First-principles data

PBEsol (partly with r²SCAN force constants) + T-matrix gives Pb_{In} in rhombohedral ZnInGaO4 (space group R3m, No. 160) (ordered cell, defect charge +1) (remark: not checked against measurements; the defect's scattering is probably a little low; a charged defect's resonance can depend on the cell's size; the real, disordered material conducts heat much less well) a f_res,min from the phonon scattering phase shifts, sharp or broad resonance of 2.1 THz. PBEsol (partly with r²SCAN force constants) + T-matrix predicts that Ag_{Mg} in rock-salt MgO (charge state -1) (remark: not checked against measurements; the defect's scattering is probably a little low; a charged defect's resonance can depend on the cell's size) has a f_res,min from the phonon scattering phase shifts, sharp or broad resonance of 3.1 THz. HSE06 (partly with r²SCAN force constants) + T-matrix gives Si_{i} in c-BN (charge state +2) (remark: not checked against measurements; the defect's scattering is probably a little low; a charged defect's resonance can depend on the cell's size; from a small supercell, whose images affect the defect strongly) a f_res,min from the phonon scattering phase shifts, sharp or broad resonance of 4.9 THz. HSE06 (partly with r²SCAN force constants) + T-matrix gives Ta_{Si} in zinc-blende SiC (charge state +1) (remark: not checked against measurements; the defect's scattering is probably a little low; a charged defect's resonance can depend on the cell's size; from a small supercell, whose images affect the defect strongly) a f_res,min from the phonon scattering phase shifts, sharp or broad resonance of 4.0 THz. PBEsol (partly with r²SCAN force constants) + T-matrix gives P_{i} in β-Ga2O3 (space group C2/m, No. 12) (charge state +5) (remark: not checked against measurements; the defect's scattering is probably a little low; a charged defect's resonance can depend on the cell's size; rough, as a distortion around the defect is nearly unstable) a f_res,min from the phonon scattering phase shifts, sharp or broad resonance of 0.86 THz. HSE06 (partly with r²SCAN force constants) + T-matrix predicts that S_{O} in α-Al2O3 (charge state q = 0) (remark: not checked against measurements) has a f_res,min from the phonon scattering phase shifts, sharp or broad resonance of 6.1 THz. r²SCAN + T-matrix predicts that H_{As} in zinc-blende GaAs (charge state -2, H relaxed off-center, resembling an interstitial–vacancy pair) (remark: not checked against measurements; the defect's scattering is probably a little low; a charged defect's resonance can depend on the cell's size; rough, as an atom is too loosely held to be harmonic) has a f_res,min from the phonon scattering phase shifts, sharp or broad resonance of 0.87 THz. r²SCAN + T-matrix gives Nb on Si's site in β-Si3N4 (space group P63/m) (charge +1) (remark: not checked against measurements; the defect's scattering is probably a little low; a charged defect's resonance can depend on the cell's size; this method makes the pure crystal's conductivity far too high) a f_res,min from the phonon scattering phase shifts, sharp or broad resonance of 4.5 THz.